compound	method	remark	defect segregation energy, E_seg, from the MoSi2 bulk to the boundary (negative for attraction) [eV]
diffusion of the Si vacancy along the (103)[010] symmetric tilt grain boundary in C11b MoSi2	DFT (r2SCAN)	not checked against measurements	-1.51